DFT results

1. reaction Zr(N(CH3)2)3Cp(g) + 2/3 Si3H8(g) → ZrSi2(s) + 3 CH3NCH2(g) + 5/2 C2H4(g) + 5/3 H2(g): RPBE//rev-vdW-DF2 (remark: this method missed its lab check, putting depositions too far uphill) reaction energy without zero-point or thermal corrections 2.58 eV, reaction free energy ΔG(T = 200 °C, p<sub>i</sub> = 1 bar for each gas) -1.38 eV, reaction free energy ΔG(T = 300 °C, p<sub>i</sub> = 1 bar for each gas) -2.15 eV, reaction free energy ΔG(T = 400 °C, p<sub>i</sub> = 1 bar for each gas) -2.91 eV